cubic perovskite strontium titanate / r2SCAN meta-GGA / crystal cohesive energy: 6.45 eV/atom